According to BEEF-vdW, ordered WGe₀.₂₅Si₁.₇₅ (Pmm2) has a formation enthalpy of -0.25 eV atom⁻¹.
According to BEEF-vdW, Ba₂Ag₃Ga (Pmm2) has a volume of 30.9 Å³/atom.